DFT results

germanium selenide (GeSe), 2D sheet, +0.8% uniaxial strain along the shortest lattice vector by WC => electron affinity 3.48 eV
CaZnCl4, sheet by PBE+D3(BJ) => electron affinity 3.75 eV
AlInO3, 2D sheet by HSE06 hybrid DFT (remark: doubtful) => electron affinity 7.14 eV
SnPtSe4, sheet by HSE06@PBE => electron affinity 4.43 eV
gallium telluride (GaTe), 2D sheet, in-plane εxx = εyy = +3% by DFT-LDA => electron affinity 4.16 eV
indium monotelluride (InTe), 2D sheet by r2SCAN meta-GGA => electron affinity 3.78 eV
MoWSe4, 2D sheet by HSE03 => electron affinity 3.73 eV
Cd2PCl, 2D sheet, +0.8% in-plane uniaxial strain perpendicular to the shortest lattice vector by PBE+D3 (remark: doubtful) => electron affinity 4.37 eV
CaH4CdO4, 2D sheet by rVV10 => electron affinity 2.04 eV
Bi2Te2Se, 2D sheet, in-plane εxx = εyy = -0.8% by PBE0@PBE => electron affinity 3.93 eV
boron phosphide (BP), 2D sheet by DFT (PBE) => electron affinity 4.23 eV
WMoS2Se2, sheet, +1.6% uniaxial strain along a shortest lattice vector by DFT (PBE) => electron affinity 4.06 eV
AsSbSTe2, 2D sheet by HSEsol => electron affinity 4.24 eV
In2TeSe, sheet, +3% biaxial strain in its plane by DFT-LDA (remark: doubtful) => electron affinity 5.00 eV
antimony trichloride (SbCl3), 2D sheet by DFT (PBE) => electron affinity 4.47 eV
SnGeTe2, 2D sheet by HSEsol (remark: doubtful) => electron affinity 3.59 eV
Bi2Sb2SeS3Te2, 2D sheet by HSE06 hybrid DFT (remark: doubtful) => electron affinity 4.72 eV
HfSnS2Se2, sheet by HSE06 hybrid DFT (remark: doubtful: the step to a band edge, which was taken from another method's bands, may not hold here) => electron affinity 6.03 eV
Hf4Se4TeS3, 2D sheet by DFT (PBEsol) (remark: doubtful) => electron affinity 5.11 eV
InBiSeTe2, 2D sheet by PW91 => electron affinity 4.98 eV
BTeCl, 2D sheet by DFT (PBE) => electron affinity 3.32 eV
Al2SeS, 2D sheet, in the Ga2SeS lattice by PBE0@PBE (remark: doubtful) => electron affinity 3.44 eV
indium monoselenide (InSe), 2D sheet, in-plane εxx = εyy = +1% by AM05 => electron affinity 4.46 eV
SnGeSSe, 2D sheet by AM05 (remark: doubtful) => electron affinity 3.67 eV